compound; space group; functional; remark; formation energy [eV/atom]
MgHg2S3; Cm; PET-OMat-S (machine-learned potential); -; -0.55
Ag2CdSiSTe3; Cm, monoclinic; r²SCAN+D4; doubtful: it includes the strain energy of another functional's geometry; -0.28
MnSnPAs; I212121, orthorhombic; r²SCAN; "not the ground state; doubtful: it includes the strain energy of another functional's geometry"; -0.09
HfZr4MoSi4; P4/m, tetragonal; GGA-PBEsol; -; -0.90
Ba2Mg4Au2ZnCd; P4mm, tetragonal; PET-OMat-S (machine-learned potential); -; -0.41
ScNi2Ga; Cmcm; r²SCAN; doubtful: it includes the strain energy of another functional's geometry; -0.51
CsRbLi4As2; Pmm2, orthorhombic; GGA-PBEsol; -; -0.58
FeGa5; I4/mcm, tetragonal; HSE; doubtful; 0.01
VCrN; P-31m, trigonal; GGA-PBEsol; -; -0.82
Cu2ZnSnSeTe3; Ama2, orthorhombic; GGA-PBEsol; -; -0.21
LaNiIn; P-62m; r²SCAN; -; -0.52
BaBi2Sc2S7; R32; DFT-LDA; doubtful: it includes the strain energy of another functional's geometry; -1.16
Cs3MoO3Cl3; R3, rhombohedral; GGA-PBEsol; -; -1.96
TiSn3SSe7; Pm, monoclinic; DFT-LDA; doubtful: it includes the strain energy of another functional's geometry; -0.51
AgAu3In4O8; Imm2, orthorhombic; DFT-LDA; doubtful: it includes the strain energy of another functional's geometry; -1.22
BaMgAg; P4/nmm, tetragonal; mBEEF; -; -0.28
MgTi2Pt4Zn; R-3m; GGA-PBEsol; -; -0.79
V4CrFe3; P4/mmm, tetragonal; r²SCAN; doubtful: it includes the strain energy of another functional's geometry; 0.01
Mg2Cd3S3Se2; R3m, rhombohedral; TPSS; doubtful: it includes the strain energy of another functional's geometry; -0.93
Pt3Ni3Cd2; Pmmm, orthorhombic; HSE; -; -0.29
URuAl5; P4/mmm, tetragonal; r²SCAN; "not the ground state; doubtful"; -0.42
sulfurous anhydride; P21, monoclinic; PBEsol+D3; -; -1.05
CsHBr2; I4/mcm, tetragonal; HSE; -; -1.18
IrNiSi; P4/nmm, tetragonal; r²SCAN-L; -; -0.44